{"formula": "Ni2PdZn4", "sg": "I4/mmm", "xc": "r2SCAN", "ħω_p (intraband, unscreened) [eV]": 4.68, "lowest bare plasma energy over all polarisations [eV]": 4.19, "first (lowest) plasmon energy [eV]": 12.91, "plasmonic quality factor −ε1/ε2 at 633 nm": 0.70, "total solar absorptance of an opaque surface [%]": 34, "visible transmittance T_vis at a film thickness of 10 nm [%]": 34}
{"formula": "Li2Tl2Se3S", "sg": "C2", "xc": "r2SCAN+rVV10 shifted to the HSE06 gap", "theoretical onset energy in excess of the band gap Eg [eV]": 0.07, "direct-transition absorption onset at α = 10 × 10⁴ cm⁻¹ [eV]": 2.46, "direct-transition absorption coefficient α(589 nm) [per μm]": 5.7, "photovoltaic efficiency limit of a 0.5 μm film from direct optical transitions [%]": 26.4}
{"formula": "Th2H2Se3", "sg": "Immm", "xc": "r2SCAN", "c-axis hole effective mass [m_0]": 0.18, "effective hole mass parallel to b [m_0]": 0.55, "hole eff. mass (a direction) [m_0]": 0.92}
{"formula": "PdPtAuIn intermetallic", "sg": "Pmmm", "xc": "r2SCAN", "modulus of the indium nuclear quadrupole coupling e²Qq/h [MHz]": 67.5, "highest pure quadrupole resonance frequency of indium [MHz]": 10.7}
{"formula": "barium cerium yttrium oxide Ba2CeYO6", "sg": "P2_1/c", "xc": "r2SCAN", "magnetic moment on the cerium atom [μB]": 0.05}
{"formula": "sodium gallium tin chloride NaGaSn2Cl6", "sg": "R3", "xc": "HSE06", "theoretical band-gap energy [eV]": 4.02}
{"formula": "rubidium thallium rhodium chloride RbTlRhCl6", "sg": "P312", "xc": "r2SCAN+rVV10", "Vzz(Rb) [×10²¹ V/m²]": -1.98, "EFG asymmetry parameter η at the Rb site": 0.00, "modulus of the rubidium nuclear quadrupole coupling e²Qq/h [MHz]": 6.40, "highest pure quadrupole resonance frequency of rubidium [MHz]": 3.20, "Vzz(Tl) [×10²¹ V/m²]": 11.3, "EFG asymmetry parameter η at the Tl site": 0.00}
{"formula": "zirconium nickel aluminum silicide Zr3NiAl3Si2", "sg": "P-62m", "xc": "r2SCAN", "V/N [Å³/atom]": 16.4}
{"formula": "YSc3Rh4 intermetallic", "sg": "R-3m", "xc": "r2SCAN", "C11 [GPa]": 207, "C12 [GPa]": 107, "C13 [GPa]": 107, "C33 [GPa]": 198, "C44 [GPa]": 53.5, "C14 [GPa]": 1.8}
{"formula": "TiNi2Cu intermetallic", "sg": "Pmmn", "xc": "r2SCAN", "B0 [GPa]": 194}
{"formula": "Cu3VTeS3", "sg": "R3m", "xc": "r2SCAN", "energy separation between the two highest valence bands [eV]": 0.00}
{"formula": "AgCuIn2Se4", "sg": "I-4", "xc": "r2SCAN+rVV10", "Vzz(Se) [×10²¹ V/m²]": -15.7, "EFG asymmetry parameter η at the Se site": 0.65}
{"formula": "C17H19NO3", "sg": "P2_1", "xc": "r2SCAN+rVV10", "n(C 2p) per atom summed over filled states": 2.7, "carbon 2p band centre (filled states only, valence band top at zero) [eV]": -5.36, "n(H 1s) per atom summed over filled states": 0.6, "hydrogen 1s band centre (filled states only, valence band top at zero) [eV]": -6.02, "n(O 2p) per atom summed over filled states": 4.5, "oxygen 2p band centre (filled states only, valence band top at zero) [eV]": -4.08}
{"formula": "RhIr2Sn4", "sg": "C2/m", "xc": "r2SCAN", "average QTAIM charge of Rh [e]": -0.76, "average QTAIM charge of Ir [e]": -1.05, "average QTAIM charge of Sn [e]": 0.72}
{"formula": "Ba2AgGa3 intermetallic", "sg": "Fmmm", "xc": "r2SCAN", "real part of the dielectric constant at a wavelength of 633 nm": -5.0, "imaginary part of the relative permittivity at 633 nm": 8.8}
{"formula": "potassium vanadium fluoride K2VF5", "sg": "Immm", "xc": "r2SCAN+U", "Vzz(K) [×10²¹ V/m²]": 2.13, "EFG asymmetry parameter η at the K site": 0.30, "modulus of the potassium nuclear quadrupole coupling e²Qq/h [MHz]": 3.10, "highest pure quadrupole resonance frequency of potassium [MHz]": 1.57, "Vzz(V) [×10²¹ V/m²]": -7.56, "EFG asymmetry parameter η at the V site": 0.11}
{"formula": "VCoRhZn intermetallic", "sg": "P4mm", "xc": "r2SCAN", "modulus of the zinc nuclear quadrupole coupling e²Qq/h [MHz]": 6.55, "highest pure quadrupole resonance frequency of zinc [MHz]": 1.93}
{"formula": "Au5Bi", "sg": "Cmmm", "xc": "r2SCAN", "V/N [Å³/atom]": 19.5}
{"formula": "MgTa2Pt9 intermetallic", "sg": "P4/mmm", "xc": "r2SCAN", "interband ε2 at 0.5 eV": 10, "interband ε2 at 0.75 eV": 18, "interband ε2 at 1 eV": 32, "interband ε2 at 1.25 eV": 38, "interband ε2 at 1.5 eV": 34, "interband ε2 at 2 eV": 34}
{"formula": "lithium chromium plutonium sulfide Li4CrPu3S8", "sg": "R-3m", "xc": "r2SCAN", "ΔEf [eV per atom]": -1.71}
{"formula": "ReTc2Se4", "sg": "P1", "xc": "r2SCAN", "volume magnetization μ0M [T]": 0.078, "Fermi-level spin polarization [%]": 30}
{"formula": "strontium platinum aluminum oxide Sr2PtAlO6", "sg": "P-1", "xc": "r2SCAN", "nearest-neighbour Al–O distance [Å]": 1.89, "nearest-neighbour Pt–O distance [Å]": 1.97, "nearest-neighbour Sr–O distance [Å]": 2.60}
{"formula": "gallium zirconium telluride GaZr2Te4", "sg": "C2/m", "xc": "r2SCAN+rVV10", "real part of the dielectric constant at a wavelength of 633 nm": 3.6, "imaginary part of the relative permittivity at 633 nm": 7.0}
{"formula": "Pd9SnGe2", "sg": "P4/mmm", "xc": "r2SCAN", "total DOS at the Fermi energy calculated with SOC [per eV per atom]": 0.25}